With DFT-r2SCAN, we obtain for an In atom (bonded to 5 O; 3.89 Å from the defect) at an O vacancy holding one H (charge -1; as H on metal; the missing O was bonded to 1 In and 3 Zn; nearest metals Zn at 1.7 Å, In at 2.0 Å, Zn at 2.3 Å, Zn at 3.1 Å and Zn at 3.2 Å) in InGaZnO4 in a low-density amorphous state at 4.75 g/cm³ (remark: such values missed their lab check, which had only other elements; a learned potential made the glass; it may ionize in a larger cell; metals trap two of the electrons, and in HSE06 such forms are almost never as stable as charge +1) a C_Q (e²qQ/h) of ¹¹⁵In of -106 MHz and an electric-field-gradient (EFG) asymmetry η of 0.63.